First-principles data

Calculations on α-tin (Fd-3m) with GFN1-xTB (tight binding) yield a bulk modulus B_0 of 59 GPa. In experiments on it, the bulk modulus is 42.5 GPa (semiconducting form).

Calculations on SiGe (Pmc21) with PBE yield a bulk modulus B_0 of 75 GPa.

With MACE-MPA-0 (machine-learned potential), we obtain for Cs3Sr (Pm-3m) (on the lattice of Rb3Sr) a bulk modulus B_0 of 3 GPa.

Calculations on Tl2SeBr6 (Fm-3m) with LDA yield a bulk modulus B_0 of 28 GPa.